DFT results

## W4Mn (R-3m), at a pressure of 4.5 GPa
vdW-DF-cx results
theoretical band gap: 0.0 eV